First-principles data

Within HSE06, C15 TaV2 (Fd-3m) (-2% uniaxial strain along [110]) (remark: without LO-TO splitting) is found to have a top optical phonon of 329 cm⁻¹. Within PET-OMat-S (machine-learned potential), VGeO<sub>4</sub> (No. 82) (-1% uniaxial deformation along [001]) (remark: without LO-TO splitting) is found to have a top optical phonon of 871 cm⁻¹. Sc2ZrPdPt2 (C2/c) (+2% biaxial strain in the (001) plane) was studied in GGA-PBEsol (remark: without LO-TO splitting), where its top optical phonon equals 232 cm⁻¹. ordered Ge<sub>0.5</sub>Si<sub>0.5</sub>O<sub>2</sub> (No. 82) was studied in r²SCAN (remark: without LO-TO splitting), where its top optical phonon equals 1030 cm⁻¹. Within r²SCAN, Ni<sub>5</sub>V (No. 216) (remark: without LO-TO splitting) is found to have a top optical phonon of 489 cm⁻¹. CdSr<sub>2</sub>Br<sub>6</sub> (No. 162) (at 1.5 GPa) was studied in HSE06+D3 (remark: without LO-TO splitting), where its top optical phonon equals 165 cm⁻¹. IrPtAl2 (P4/mmm) was studied in optPBE-vdW (remark: without LO-TO splitting), where its top optical phonon equals 312 cm⁻¹. Within r²SCAN, CrB4 (Immm) (remark: without LO-TO splitting) is found to have a top optical phonon of 960 cm⁻¹. Within Stillinger-Weber (force field), ordered Cd<sub>0.75</sub>Zn<sub>0.25</sub>S<sub>0.25</sub>Te<sub>0.75</sub> (No. 160) (+3% biaxial strain parallel to (11-20)) (remark: without LO-TO splitting) is found to have a top optical phonon of 335 cm⁻¹. Within SevenNet-l3i5 (machine-learned potential), V3GaO8 (Cm) (-1.2% uniaxial strain along [010]) (remark: without LO-TO splitting) is found to have a top optical phonon of 870 cm⁻¹. Within PET-OMAD-S (machine-learned potential), Cr<sub>2</sub>V (No. 139) (remark: without LO-TO splitting) is found to have a top optical phonon of 335 cm⁻¹. ordered In<sub>0.5</sub>Al<sub>0.25</sub>Ga<sub>0.25</sub>P<sub>0.5</sub>Sb<sub>0.5</sub> (No. 8) (-1.6% biaxial strain parallel to (010)) was studied in PET-MAD-S 1.6 (machine-learned potential) (remark: without LO-TO splitting), where its top optical phonon equals 369 cm⁻¹. Within r²SCAN, PdPt<sub>4</sub> (No. 166) (remark: without LO-TO splitting) is found to have a top optical phonon of 201 cm⁻¹. ZnPb<sub>3</sub>Se<sub>4</sub> (No. 123) was studied in GFN1-xTB (tight binding) (remark: without LO-TO splitting), where its top optical phonon equals 172 cm⁻¹. Al<sub>3</sub>In<sub>3</sub>As<sub>2</sub>Sb<sub>4</sub> (No. 156) was studied in PET-MAD-S 1.6 (machine-learned potential) (remark: without LO-TO splitting), where its top optical phonon equals 348 cm⁻¹. Within GGA-PBEsol, IrRh<sub>2</sub>Mg<sub>3</sub> (No. 65) (remark: without LO-TO splitting) is found to have a top optical phonon of 331 cm⁻¹.